Computed values

Calculations on NaNbS3 (Amm2) with DFT (r2SCAN) yield a formation energy from the elements of -1.06 eV per atom.

Calculations on Al1 Mn3 Ta2 (P4/mmm, tetragonal) with vdW-DF-C09 (remark: doubtful: it includes the strain energy of another functional's geometry) yield a formation energy from the elements of -0.11 eV per atom.